Simulation summary

We ran rev-vdW-DF2 on CH3 adsorbed on Ir(111) precovered with 1.9 (MeCp) per nm² (1.61 nm² cell) and found that its closest C(ads)–Ir(surf) contact is 2.12 Å and its carbon–hydrogen bond length in the adsorbate is 1.10 Å.